Computed values

Task: estimate the DFT-r2SCAN result for the (110) surface of Pd5Ag (P4/mmm) (11.7 Å film).
Answer: average distance from each atom to its closest neighbor 2.744 Å, vertical distance between the film's topmost and bottommost nuclei 10.03 Å and closest atom–atom distance 2.720 Å

Task: estimate the MACE-MPA-0 (machine-learned potential) result for Np₂NSb (No. 166).
Answer: G_Hill 25.02 GPa, Young's modulus E in the Hill approximation 68.32 GPa, C11 105.1 GPa, C12 53.27 GPa, C13 96.64 GPa and C33 162.1 GPa

Task: estimate the SCAN+rVV10 result for the (100) surface of CsCNSe (No. 62) (4.0-Å-thick slab).
Answer: theoretical electronic band gap 4.47 eV

Task: estimate the DFT-HSE06 result for a Si-for-In substitution in Hf₃InN₂ (No. 194) (on 1 of 6 sublattice sites).
Answer: DOS within ~0.4 eV of E_F 0.285 states/eV per atom

Q: What does AM05 give for the (100) surface of LaAuZn₂Ge (No. 107) (4.2-Å-thick slab) (remark: doubtful: it includes the strain energy of another functional's geometry)?
A: The surface energy is 1.40 J m⁻².

Task: estimate the r2SCAN+D3(BJ)-ATM result for a neutral N vacancy (site 6 of 7) in YSc5InN7 (Cm) (28-atom cell, from the pure elements).
Answer: defect formation enthalpy ΔH_f 2.70 eV

Task: estimate the DFT-r2SCAN result for MoIr5 (C2/m).
Answer: ΔE_f -0.20 eV/atom

Q: What does TASK give for Zn2Cu2Sn3SiP8 (C2)?
A: The DOS within ~0.4 eV of E_F is 0.356 states/eV per atom.

Q: What does PET-MAD-S 1.6 (machine-learned potential) give for BaSr₃Si₈ (No. 164)?
A: The average volume per atom is 24.0 Å^3/atom.

Q: What does DFT-PBEsol give for the (11-20) surface of ZrMo2SiC4 (P3m1) (8.5 Å film)?
A: The DOS within ~0.2 eV of E_F is 0.471 states/eV per atom.

Q: What does DFT-r2SCAN give for a neutral vacancy on the S sublattice (next to 1 Fe and 3 Ni) in FeCoNi₄S₈ (No. 119) (28 atoms per supercell, pure elements as reference) (remark: doubtful: the cells may be in different spin or electronic states, so their differences needn't come from the stated change)?
A: The defect formation enthalpy ΔH_f is 0.73 eV.

Task: estimate the DFT (LDA) result for Sn substituting for In (4-fold site) in CaIn5O8 (F-43m) (1 in 20) (remark: doubtful: it includes the strain energy of another functional's geometry).
Answer: substitution energy E_sub 0.54 eV

Task: estimate the SG4 result for the (001) surface of Pd3AuZn (C2/c) (9.0 Å film).
Answer: DOS within ~0.2 eV of E_F 0.575 states/eV per atom

Q: What does DFT-PBEsol give for a neutral In vacancy (site 3 of 3) in Au7In6Sb2 (P-3m1) (45-atom cell, from the pure elements)?
A: The defect formation enthalpy ΔH_f is 1.09 eV.

Task: estimate the DFT-HSE06 result for the (100) surface of NaAgN₂O₄ (No. 43) (7.7-Å-thick slab).
Answer: theoretical electronic band gap 3.78 eV

Q: What does DFT-PBEsol give for a Ni-for-Pd substitution (site 1 of 2) in Pd₃Au₁₂In (No. 123) (on 1 of 6 sublattice sites)?
A: The DOS within ~0.4 eV of E_F is 0.406 states/eV per atom.

Q: What does DFT-HSE06 give for GeSi₁₁C₂ (No. 8)?
A: The DOS within ~0.4 eV of E_F is 0.019 states/eV per atom.

Q: What does optPBE-vdW give for the (100) surface of Ag₂HgGeSe₄ (No. 121) (5.9-Å-thick slab)?
A: The theoretical smallest direct gap is 1.154 eV.

Task: estimate the r2SCAN+D3(BJ)-ATM result for an Ag-for-Sn substitution in kesterite copper zinc tin sulfide (on 1 of 4 sublattice sites).
Answer: substitution energy E_sub 1.89 eV

Task: estimate the DFT-PBEsol result for WCr2BiO8 (Cmmm).
Answer: DOS within ~0.4 eV of E_F 0.277 states/eV per atom, spin polarisation of the electronic states near the Fermi level 89.64 % and maximum local spin moment 2.153 μ_B

Q: What does DFT-HSE06 give for In₃Au₃PdSn₂ (No. 156)?
A: The DOS within ~0.4 eV of E_F is 0.300 states/eV per atom.

Q: What does v2-sregTM give for a (11-20) film of TiAuAl (about 11 Å thick, with Ga for the outermost Al)?
A: The net magnetic moment μ is 0.15 μB per atom.

Q: What does DFT-r2SCAN give for a Pb-for-Bi substitution in MnBiSe₂I (No. 12) (on 1 of 6 sublattice sites) (remark: not the ground state)?
A: The cell length a is 13.54 Å, the cell parameter along the b axis is 4.118 Å, the c is 10.10 Å, the mean dopant-site bond length (CN = 5) is 3.069 Å and the volume change per atom is -0.747 %.

Q: What does DFT (LDA) give for the (112̄0) surface of La₂ZnVO₆ (No. 148) (5.6-Å-thick slab)?
A: The ionization energy is 3.48 eV.